compound & space group & method & remark & mixing energy relative to In$_{5}$P$_{2}$Sb$_{3}$ and Ga$_{5}$P$_{2}$Sb$_{3}$ in the Imm2 structure [meV/atom] \\
\hline
In$_{2}$Ga$_{3}$P$_{2}$Sb$_{3}$ & Imm2 & WC & doubtful: it includes the strain energy of another functional's geometry & -6.343 \\